{"formula": "monoclinic InGaZnO4 (IGZO)", "sg": "P2/m, No. 10", "case": "oxygen divacancy, with its cations ordered, in its lowest form at each charge", "xc": "DFT-HSE06", "remark": "its two charges lie on unlike sites or axes; a charge isn't stable at this strain; not checked against measurements", "thermodynamic transition level ε(+2/0) relative to the valence band maximum at a hydrostatic volumetric strain of +1.5% [eV]": 3.088, "CTL (+2/0) referenced to the valence band edge, +2% in-plane biaxial strain on (001) [eV]": 2.980, "(+2/0) charge transition level above the VBM at +1% strain under uniaxial stress along [100] [eV]": 3.013}
{"formula": "AlAs (aluminum arsenide)", "case": "O atom occupying an As lattice site, in its lowest form at each charge", "xc": "DFT-HSE06", "remark": "not checked against measurements", "thermodynamic transition level ε(+1/0) relative to the valence band maximum at a hydrostatic volumetric strain of +1.5% [eV]": 1.432}
{"formula": "anatase TiO2", "sg": "I41/amd", "case": "vacancy of Ti, in its lowest form at each charge", "xc": "DFT-HSE06", "remark": "an unsure charge correction; a doubtful state; the supercell may bias an open shell's anisotropy; it may have changed its form; not checked against measurements", "thermodynamic transition level ε(0/-4) relative to the valence band maximum at a hydrostatic volumetric strain of +1.5% [eV]": 1.895, "CTL (0/-4) referenced to the valence band edge, +2% in-plane biaxial strain on (001) [eV]": 1.734}
{"formula": "Ge (germanium)", "case": "substitutional W, in its lowest form at each charge", "xc": "DFT-HSE06", "remark": "the spin is unsure; a charge isn't stable at this strain", "thermodynamic transition level ε(0/-1) relative to the valence band maximum at a hydrostatic volumetric strain of +1.5% [eV]": 0.722, "Ev-referenced 0/-1 charge-state transition energy at +2% biaxial strain in the (001) plane, most favourable orientation [eV]": 0.514, "(0/-1) charge transition level above the VBM at -1% strain under uniaxial stress along [110], most favorable defect orientation [eV]": 0.641, "(0/-1) charge transition level above the VBM at +1% strain under uniaxial stress along [110], most favorable defect orientation [eV]": 0.671}
{"formula": "zinc blende GeSi", "case": "germanium–silicon divacancy, an ordered alloy, in its lowest form at each charge", "xc": "DFT-HSE06", "remark": "the spin is unsure; a charge isn't stable at this strain; not checked against measurements", "thermodynamic transition level ε(-2/-3) relative to the valence band maximum at a hydrostatic volumetric strain of +1.5% [eV]": 1.128, "Ev-referenced -2/-3 charge-state transition energy at +2% biaxial strain in the (001) plane, most favourable orientation [eV]": 0.859, "(-2/-3) charge transition level above the VBM at +1% strain under uniaxial stress along [110], most favorable defect orientation [eV]": 1.023}
{"formula": "Si (silicon)", "case": "complex of substitutional Al and substitutional In, in its lowest form at each charge", "xc": "DFT-HSE06", "remark": "the pair may not be bound", "thermodynamic transition level ε(-1/-2) relative to the valence band maximum at a hydrostatic volumetric strain of +1.5% [eV]": 1.142}
{"formula": "monoclinic hafnium dioxide", "case": "complex of a N atom occupying an O lattice site and a Si atom occupying a Hf lattice site, in its lowest form at each charge", "xc": "DFT-HSE06", "remark": "the supercell may bias an open shell's anisotropy; not checked against measurements", "thermodynamic transition level ε(+3/+2) relative to the valence band maximum at a hydrostatic volumetric strain of +1.5% [eV]": 2.077, "CTL (+3/+2) referenced to the valence band edge, -2% in-plane biaxial strain on (001) [eV]": 1.985, "(+3/+2) charge transition level above the VBM at -1% strain under uniaxial stress along [100] [eV]": 2.092}
{"formula": "c-indium sesquioxide", "case": "complex of an Al atom occupying an In lattice site and a N atom occupying an O lattice site, in its lowest form at each charge", "xc": "DFT-HSE06", "remark": "the supercell may bias an open shell's anisotropy; a charge isn't stable at this strain; not checked against measurements", "thermodynamic transition level ε(+2/+1) relative to the valence band maximum at a hydrostatic volumetric strain of +1.5% [eV]": 2.011, "Ev-referenced +2/+1 charge-state transition energy at +2% biaxial strain in the (001) plane, most favourable orientation [eV]": 2.050}
{"formula": "alpha-aluminium oxide", "sg": "R-3c, No. 167", "case": "Zn atom occupying an Al lattice site, in its lowest form at each charge", "xc": "DFT-HSE06", "remark": "the supercell may bias an open shell's anisotropy; it may have changed its form; not checked against measurements", "thermodynamic transition level ε(+1/0) relative to the valence band maximum at a hydrostatic volumetric strain of +1.5% [eV]": 0.557, "CTL (+1/0) referenced to the valence band edge, +2% in-plane biaxial strain on (001) [eV]": 0.449, "(+1/0) charge transition level above the VBM at +1% strain under uniaxial stress along [100], most favorable defect orientation [eV]": 0.537}